Computed values

With MACE-MPA-0 (machine-learned potential), we obtain for Ru2Si3Ge (#224) (remark: without LO-TO splitting) a highest zone-center phonon of 296 cm-1.
Calculations on Mg3BaO4 (#65) with rigid-ion Morse (force field) (remark: without LO-TO splitting) yield a highest zone-center phonon of 681 cm-1.
Calculations on SnAg4Sc (#216) with SevenNet-0 (machine-learned potential) (remark: without LO-TO splitting) yield a highest zone-center phonon of 262 cm-1.
With MACE-MPA-0 (machine-learned potential), we obtain for Bi4In4HgTe (#160) (remark: without LO-TO splitting) a highest zone-center phonon of 142 cm-1.
Calculations on AlGa4In3Sb8 (#6) with PET-OMAD-S (machine-learned potential) (remark: without LO-TO splitting) yield a highest zone-center phonon of 307 cm-1.
Calculations on RhCoAs2 (#11) with DFT-PBEsol (remark: without LO-TO splitting) yield a highest zone-center phonon of 293 cm-1.
Calculations on La3NOS2 (#12) with MACE-MPA-0+D3(BJ) (machine-learned potential) (remark: without LO-TO splitting) yield a highest zone-center phonon of 519 cm-1.
Calculations on Al3Co2Fe7 (#12) with EAM (force field) (remark: without LO-TO splitting) yield a highest zone-center phonon of 352 cm-1.
Calculations on Pt4Ni3Fe (#139) with EAM (force field) (remark: without LO-TO splitting) yield a highest zone-center phonon of 243 cm-1.
With r2SCAN+D3(BJ), we obtain for C4H6N2Te2Ge (#59) (under 3 GPa pressure) (remark: without LO-TO splitting) a highest zone-center phonon of 3171 cm-1.
With PET-OMat-S (machine-learned potential), we obtain for Ni4MnFe2 (#44) (remark: without LO-TO splitting) a highest zone-center phonon of 271 cm-1.
With MACE-MPA-0 (machine-learned potential), we obtain for Sn2RbAgO3 (#166) (remark: without LO-TO splitting) a highest zone-center phonon of 605 cm-1.